Simulation summary

According to r2SCAN, Mg and Hf co-doped wurtzite Al0.75Sc0.25N (2.08% and 2.08% of cation sites, respectively) (stress-free, one quasi-random Al34Sc12HfMgN48 cell) (remark: the same calculation in HSE06 missed its lab check) has a calculated bandgap energy (counting any defect levels) of 3.88 eV.
According to B2GP-PLYP-D3(BJ)//ωB97X-D3(BJ), the reaction SiOBr2(g) + e⁻ → SiOBr⁺(g) + Br⁻(g) + e⁻ (remark: not checked against measurements) has a thermochemical threshold E_th(0 K) of 9.28 eV.
At the RPBE//r2SCAN+rVV10 level, the etch step *Zn + *OH + HBr(g) → *Zn-Br + H2O(g) (HBr turning OH into H2O) on hydroxylated wurtzite ZnO(0001), with 5.6 bridging OH per nm² (1.08 nm² cell) (remark: not checked against measurements; a better way to the gas may need less; no saddle was found; the polar slab has an unscreened field) shows an overall activation energy (maximum energy rise from any state to any later state, desorption included) of 0.61 eV.
According to LAK + Boltzmann transport with a constant mean free path, Li2PtH2 [Immm] (r2SCAN structure, axes a < b < c) (remark: not checked against measurements) has an orbital contribution to the transverse MR ratio (3-axis avg., B·λ = 100 T·nm) of 0.86 %, an orbital contribution to the transverse MR ratio (3-axis avg., B·λ = 1000 T·nm) of 26 %, an orbital LMR at B × MFP = 100 T nm (mean of three axes) of 0.84 % and an orbital LMR at B × MFP = 1000 T nm (mean of three axes) of 23 %.
At the RPBE//rev-vdW-DF2 level, the reaction AlF* → Al* + F* on Rh(211) (remark: this method puts whole depositions too far uphill) shows a reaction energy E_rxn, non-interacting separate adsorbates of 1.36 eV.
According to r2SCAN+rVV10//rev-vdW-DF2, cyclo[C(CHCH3)CHCHCHCH] adsorbed on Si-terminated CoSi2(111) (remark: the same calculation in rev-vdW-DF2 missed its lab check on binding energies) has a G_ads (harmonic), 10 Pa, 200 °C of -0.61 eV, a G_ads (harmonic), 10 Pa, 300 °C of -0.31 eV and a G_ads (harmonic), 10 Pa, 400 °C of -0.02 eV.
According to HSE06 (partly with r2SCAN force constants) + T-matrix and Boltzmann transport, Ga-site Mg in ZnInGaO4 [R3m, rhombohedral] (ordered model, charge -1, no free-carrier scattering, 1e20 defects/cm³) (remark: the same calculation in r2SCAN missed its lab check on dopants that give free carriers; the defect's scattering is probably a little low; the real, disordered material conducts heat much less well) has an in-plane (⊥ c) lattice thermal conductivity at 300 K of 27.0 W/(m K) and a lattice contribution to the thermal conductivity in the c direction at 300 K of 19.1 W/(m K).
According to RPBE-D3//r2SCAN+rVV10, atomic H adsorbed on bare bixbyite Y2O3(111) (coverage 0.52 per nm²) (remark: not checked against measurements) has an E_ad (negative values indicate attraction to the surface) of -1.81 eV and an adsorption energy per half H2 molecule consumed, free H2 as reference of 0.48 eV.
According to binary-encounter-Bethe (BEB) theory on Hartree-Fock orbitals with an ωB97M-V threshold, gaseous HfBr4 (name: hafnium tetrabromide) (remark: not checked against measurements; Hartree-Fock's electronic state may differ from DFT's) has a maximum total electron-impact ionization cross section of 18.7 Å² and an electron energy at the ionization cross section maximum of 64 eV.
At the HSE06 on r2SCAN geometries level, an O atom (bonded to 3 In and 1 Zn; 3.84 Å from the defect) at interstitial H (charge -1; as a hydroxyl; nearest metals In at 2.4 Å, In at 2.6 Å, In at 2.6 Å, Ga at 2.7 Å and In at 3.0 Å) in amorphous multicomponent oxide with In, Ga and Zn cations in a mole ratio of 5:1:3 (remark: such values missed their lab check; a learned potential made the glass; the structure isn't a minimum in HSE06; it may ionize in a larger cell; metals trap two of the electrons, and in HSE06 such forms are almost never as stable as charge +1) shows an oxygen-17 quadrupolar coupling C_Q of -2.00 MHz.
At the harmonic transition-state theory on RPBE//rev-vdW-DF2 level, the H-transfer step from adsorbed CH2CCHC(CH2)OH to the Mo(111) surface, CH2CCHC(CH2)OH* → CH2CCHC(CH2)O* + H* shows a log10 of the forward rate constant in s⁻¹ at 200 °C of 12.6, a log10 of the forward rate constant in s⁻¹ at 300 °C of 12.7, a log10 of the forward rate constant in s⁻¹ at 400 °C of 12.8, a log10 of the backward rate constant in site⁻¹ s⁻¹ at 300 °C and unit coverages of 0.2 and a log10 of the reactive sticking probability at 300 °C of 0.0.
At the PBE0-D3(BJ)//ωB97X-D3(BJ) level, the product complex of the gas-phase protolysis Ni(CH2CHCH2)Cp + CH3OH → Ni(CH3O)Cp + CH3CHCH2 (singlet) (remark: not checked against measurements) shows a relative enthalpy ΔH at 298 K (isolated reactants taken as zero) of -0.6 kJ/mol.